Simulation summary

[HSE] CdLa2O6Si (R-3) (remark: without LO-TO splitting): ω_max(Γ) = 740 cm-1
[r²SCAN] BeCd4Se5 (I-4): static dielectric constant ε_0 = 10.0
[PET-OMat-S (machine-learned potential)] tetragonal C2Y (I4/mmm), -1% (001) biaxial strain: ΔE vs. the undeformed cell = 2.171 meV per atom, avg. in-plane stress (+ = tension) = -2.526 GPa
[GGA-PBEsol] CoIr5Ni3 (P31m): magnetization M = 0.20 Bohr magnetons per atom
[GGA-PBEsol] Mo2Ti (Fd-3m): frequency of the lowest Γ-point optical mode (negative values denote imaginary frequencies) = 159.6 cm-1, electron-phonon coupling constant λ = 0.292, electronic MFP λ_e (T = 300 K) = 9.284 nm
[WC] Si7Sn (Amm2), +2.25% uniaxial deformation along [001], cell otherwise fixed: calculated smallest direct gap = 0.448 eV
[PET-MAD-S 1.6 (machine-learned potential)] PtSnS (Pca21): cell volume per atom = 19.5 Å³ per atom
[GGA-PBEsol] Pb3CdSTe3 (Amm2) (remark: without LO-TO splitting): ω_max(Γ) = 200 cm-1